DFT results

AlPtV (P6_3/mmc, no. 194), opposite spins on successive (10-10) layers by optPBE-vdW (remark: doubtful) => net spin moment 0.00 μB/atom
WRh2 (I4/mmm) by DFT-PBEsol (remark: without LO-TO splitting) => highest phonon wavenumber at q = 0 (without LO–TO splitting) 231 1/cm